{"compound": "SnTeS", "space_group": "P42mc", "method": "vdW-DF3-opt2", "density of states within about 0.4 eV of the Fermi level [states/eV per atom]": 0.350, "energy of mixing from SnS2 and SnTe2 in the P42/nmc structure [meV/atom]": 59.64}
{"compound": "tetragonal Zr5S4", "space_group": "I4/m, #87", "method": "MACE-MPA-0 (machine-learned potential)", "volume [Å³ per atom]": 20.5}
{"compound": "triclinic WSi5C5N", "space_group": "P1, #1", "system": "two solute atoms near each other", "method": "r2SCAN-L", "remark": "doubtful: it includes the strain energy of another functional's geometry", "interaction energy of the pair (negative for attraction) [eV]": 0.004}
{"compound": "triclinic V4O2HF7", "space_group": "P1, #1", "method": "PBEsol", "remark": "doubtful: two programs disagree under PBEsol", "hole mass (harmonic mean over directions) [m_e]": 4.997}
{"compound": "Ta2Ni3", "space_group": "P4/nmm", "system": "(100) surface, 6.3 Å film", "method": "PBEsol", "density of states within about 0.2 eV of the Fermi level [states/eV per atom]": 1.088}
{"compound": "La2SnI2", "space_group": "R-3m", "system": "Sr substituting for La, 1 in 14", "method": "HSE06+D3(BJ)", "substitution energy [eV]": 0.69}
{"compound": "monoclinic GaAl5N5P", "space_group": "Cm, #8", "system": "neutral missing nitrogen atom (V_N) (site 4 of 5), supercell of 36 atoms", "method": "PBEsol", "net spin moment of the cell [μB]": 0.924, "largest spin moment on one atom [μB]": 0.046}
{"compound": "Ru5Ni3", "space_group": "P3m1", "system": "(11-20) surface, 5.3 Å film", "method": "r²SCAN", "remark": "doubtful", "magnetic moment [μB per atom]": 0.54}
{"compound": "CuAu-ordered CuInS2", "space_group": "P-4m2", "system": "W substituting for In, 1 in 8", "method": "PBEsol", "net spin moment of the cell [μB]": 1, "largest spin moment on one atom [μB]": 0.515}
{"compound": "tetragonal RuRh2Al3", "space_group": "P4/mmm, #123", "system": "zinc dopant on an aluminum site (Zn_Al) (8-fold site), 1 of 12 replaced", "method": "PET-OMat-S (machine-learned potential)", "substitution energy [eV]": 1.33}
{"compound": "Mg3Se2Te", "space_group": "Cc", "system": "(010) surface, 19.4 Å film", "method": "HISS", "calculated smallest direct gap [eV]": 3.717}
{"compound": "Co2PtNi2", "system": "thin (001)-oriented layer, ~8 Å slab cut parallel to {110} of the tetragonal parent structure, with Fe occupying the outermost Co sites", "method": "r²SCAN", "work function [eV]": 3.83}
{"compound": "PdAg2", "space_group": "Pnma", "system": "(001) surface, 18.1 Å film", "method": "HSE06", "remark": "doubtful: it includes the strain energy of another functional's geometry", "surface energy [J/m²]": 0.96}
{"compound": "orthorhombic ScPdP", "space_group": "Pnma, #62", "system": "(001) facet, 7.4 Å slab", "method": "HISS", "remark": "doubtful: it includes the strain energy of another functional's geometry", "surface energy [J/m²]": 1.95}
{"compound": "tetragonal YScInN3", "space_group": "P4/nmm, #129", "method": "r²SCAN", "hole mass (harmonic mean over directions) [m_e]": 0.410}
{"compound": "orthorhombic ZrTiPt2Si2", "space_group": "Pmc2_1, #26", "system": "nickel dopant on a platinum site (Ni_Pt) (next to 2 Pt, 4 Si, 4 Ti and 2 Zr), 1 of 8 replaced", "method": "HSE06", "substitution energy [eV]": 0.89}
{"compound": "L12 Fe3Pt", "method": "LDA", "density of states within about 0.4 eV of the Fermi level [states/eV per atom]": 1.336, "spin polarisation near the Fermi level [%]": -31.96, "largest spin moment on one atom [μB]": 2.536, "experimental value": "ordered moment = 2.7 μB (Cu3Au type, for Fe, 4.2 K, atomically ordered)"}
{"compound": "trigonal Zr4CN3", "space_group": "P-3m1, #164", "system": "(11-20) facet, 6.4 Å slab", "method": "HISS", "remark": "doubtful: it includes the strain energy of another functional's geometry", "surface energy [J/m²]": 2.77}
{"compound": "Fe15GaAl4", "space_group": "P4/mmm", "system": "Os substituting for Fe (site 3 of 6), 6.67% Os", "method": "r²SCAN", "lattice constant a [Å]": 3.651, "mean distance from the doped site to its 12 nearest neighbours [Å]": 2.636, "change in volume per atom [%]": 1.800}
{"compound": "ScAgGa", "space_group": "Immm", "system": "(100) surface, 4.5 Å film", "method": "HISS", "work function [eV]": 4.11}
{"compound": "rhombohedral KNa2YCl6", "space_group": "R3, #146", "method": "PBEsol", "formation energy [eV per atom]": -2.11}
{"compound": "orthorhombic BaCu2Al3", "space_group": "Cmcm, #63", "system": "neutral missing barium atom (V_Ba), 24-atom supercell, referenced to the pure elements", "method": "optPBE-vdW", "remark": "doubtful: it includes the strain energy of another functional's geometry", "formation energy [eV]": 1.98}
{"compound": "monoclinic Ge2SbTe2Se", "space_group": "Pm, #6", "method": "HISS+SOC", "calculated band gap [eV]": 0.00}
{"compound": "tetragonal Mg4Sc5Rh", "space_group": "P4/mmm, #123", "system": "(110) facet, 9.2 Å slab", "method": "r²SCAN", "calculated band gap [eV]": 0.00}